First-principles data

According to r²SCAN, Ga3La2MnPt4 [P-4m2] has a Vzz(La) of -4.79 ×10²¹ V/m², an electric field gradient asymmetry η at the lanthanum nucleus of 0.87, a La quadrupolar coupling constant CQ (absolute value) of 23.9 MHz, a highest nuclear quadrupole resonance frequency of lanthanum of 4.70 MHz, a Vzz(Mn) of 1.22 ×10²¹ V/m² and an electric field gradient asymmetry η at the manganese nucleus of 0.00.
At the r²SCAN level, Co4GaLa [P-6m2] shows a Ga 4s PDOS per atom integrated over occupied states of 1.3, a normalized first moment of the occupied Ga 4s projected density of states about EF of -7.07 eV, a Ga 4p PDOS per atom integrated over occupied states of 2.6 and a normalized first moment of the occupied Ga 4p projected density of states about EF of -3.25 eV.
At the r²SCAN level, CoGa3Rh4 [Pmmm] shows a ħω_p of 3.01 eV, an RMS Fermi velocity of 3.96 ×10⁵ m/s, a figure of merit ρ0λ of 26.0 ×10⁻¹⁶ Ω m², a ħω_p,min of 2.34 eV, a largest principal plasma frequency of 3.74 eV and a product of bulk resistivity and mean free path (ρ0λ) along the optimal axis of 17.3 ×10⁻¹⁶ Ω m².
At the r²SCAN+rVV10 level, ISeV [I-4m2] shows an electron mass m* in the basal (ab) plane of 16 mₑ.
According to r²SCAN, AgErPb [P-62m] has an absorption cross section per unit volume of a small sphere in water from 400 to 700 nm of 11 μm²/μm³ and an absorption cross section per unit volume of a small sphere in water from 700 to 1350 nm of 3.7 μm²/μm³.
At the r²SCAN+rVV10 level, La3S2Se [Immm] shows a normalized first moment of the occupied S 3p projected density of states about EF of -4.65 eV.
According to r²SCAN, ZnPtF5 [C2/c] has a ΔHf of -1.8 eV/atom.
At the r²SCAN level, Ga2RhZn [Cmcm] shows a ΔHf of -0.4 eV/atom.
According to r²SCAN, Ga7Al2 [P-31m] has a density of electronic states at εF of 0.36 per eV per atom.
According to r²SCAN, Ga2O6SiSr [C2/c] has a bandgap (r2SCAN, SOC not included) of 3.64 eV.
At the r²SCAN level, Sc3Se4 [C2/m] shows a Sc 3d contribution to N(EF) in states per eV per Sc atom of 0.69 and a Se 4p contribution to N(EF) in states per eV per Se atom of 0.051.
At the r²SCAN level, CaYAsS [R3m] shows a ΔHf of -2.1 eV/atom.
At the r²SCAN+rVV10 level, Bi2PbPo2S2 [R-3m] shows an E_above_hull of 0.0 meV atom⁻¹, a cohesive energy Ec of 3.13 eV/atom, a density of 8.47 g/cc and a formation enthalpy with spin-orbit coupling of -0.272 eV/atom.
At the r²SCAN level, Cu4Mg3Sc [P4/mmm] shows a G-modulus of 43.5 GPa, a tensile modulus of 110 GPa, a Poisson ratio (ν) of 0.27, a density of 4.92 g/cc, a bulk modulus of elasticity of 80.0 GPa and a universal elastic anisotropy (AU) of 1.1.
According to r²SCAN, B6Ba7O18Sc [R-3] has an O 2p PDOS per atom integrated over occupied states of 5.1 and a normalized first moment of the occupied O 2p projected density of states about EF of -2.34 eV.
At the r²SCAN level, Ni3P4Y2 [P-4m2] shows a bare Drude plasma energy of 3.50 eV, an unscreened plasma energy (minimum over polarisation directions) of 2.81 eV, a lowest bulk plasmon energy of 18.60 eV, a total solar absorptance of an opaque surface of 50 %, a daylight transmission at 10 nm thickness of 33 % and a width of the hyperbolic region of 0.00 eV.
At the r²SCAN level, Nb6MnIn [Pm-3] shows a ΔHf of 0.0 eV/atom.
At the r²SCAN+rVV10 level, Au3Br2IRb6 [C2/m] shows a Br 4p PDOS per atom integrated over occupied states of 5.8 and an occupied Br 4p band centre relative to the VBM of -1.47 eV.
According to r²SCAN+rVV10, Gd-155 Moessbauer spectrometry of AgGdTe3Tl [Cmcm] has a Gd Mössbauer isomer shift with respect to a source in SmPd3 of 0.53 mm/s, a quadrupole coupling eQV_zz at the Gd site of 2.46 mm/s, a Vzz(Gd) of 5.59 ×10²¹ V/m² and an electric field gradient asymmetry η at the gadolinium nucleus of 0.58.
At the r²SCAN level, Hf3Rh2IrGa3 [P-62m] shows a V/N of 17 Å³ per atom.
At the r²SCAN level, Ba3Ir4Zn2 [C2/m] shows a G-modulus of 24.9 GPa, a tensile modulus of 67.7 GPa, a Poisson ratio (ν) of 0.36, a density of 9.96 g/cc, a bulk modulus of elasticity of 76.8 GPa and a universal elastic anisotropy (AU) of 2.5.
At the r²SCAN level, In2PPt8 [P4/mmm] shows a Pt 5d contribution to N(EF) in states per eV per Pt atom of 0.52, an In 5s contribution to N(EF) in states per eV per In atom of 0.10, an In 5p contribution to N(EF) in states per eV per In atom of 0.069 and a P 3p contribution to N(EF) in states per eV per P atom of 0.13.
According to r²SCAN+rVV10 shifted to the HSE06 gap, CsO11UV3 [P21/c] has an index of refraction at 589 nm approximately perpendicular to the bc-plane of 2.23, a n(589 nm) at 3° from c of 2.30 and a refractive index nb at 589 nm of 2.30.
At the r²SCAN+rVV10 level, Ni2PtS6 [C2/m] shows a ΔHf of -0.4 eV/atom.
According to r²SCAN, Cu3Au-type Mn3Rh has a G-modulus of 78.3 GPa, a tensile modulus of 195 GPa, a Poisson ratio (ν) of 0.24, a density of 7.91 g/cc, a bulk modulus of elasticity of 127 GPa and a universal elastic anisotropy (AU) of 1.1.
At the r²SCAN+rVV10 level, Cl3CsRb2 [P-3m1] shows an energy separation between the two highest valence bands of 0.00 eV.
According to r²SCAN, KO9PtS2 [P-1] has a K 3p PDOS per atom integrated over occupied states of 6.0, a normalized first moment of the occupied K 3p projected density of states about EF of -11.32 eV, a Pt 5d PDOS per atom integrated over occupied states of 8.0, a normalized first moment of the occupied Pt 5d projected density of states about EF of -3.60 eV, a S 3p PDOS per atom integrated over occupied states of 1.3 and a normalized first moment of the occupied S 3p projected density of states about EF of -6.73 eV.
According to r²SCAN+U, Ba4U3O10 [C2] has an E_above_hull of 42 meV atom⁻¹ and a density of 7.54 g/cc.
At the r²SCAN level, AgAsO4 [C2/c] shows a shortest As–O distance of 1.70 angstrom and a shortest Ag–O distance of 1.99 angstrom.
At the r²SCAN+rVV10 shifted to the HSE06 gap level, C3H16As2N2O8 [C2/c] shows an E_onset (direct absorption, α = 1/μm) of 6.91 eV, a calculated optical absorption onset relative to Eg of 0.42 eV, an E_onset (direct absorption, α = 10/μm) of 7.23 eV, a direct optical absorption coefficient α at λ = 589 nm of 0.00 per μm and a η_max of an ideal 0.5 μm thick solar cell (direct transitions only) of 0.0 %.
According to r²SCAN, Ag4Au4Sb [I4/mmm] has a resistivity × MFP, worst axis of 14.5 ×10⁻¹⁶ Ω m².
According to r²SCAN, I6O18Rb2Ti [R-3] has a Rb 4p PDOS per atom integrated over occupied states of 6.0, an occupied Rb 4p band centre relative to the VBM of -8.10 eV, a Ti 3d PDOS per atom integrated over occupied states of 1.9, an occupied Ti 3d band centre relative to the VBM of -3.55 eV, an I 5p PDOS per atom integrated over occupied states of 2.2 and an occupied I 5p band centre relative to the VBM of -5.01 eV.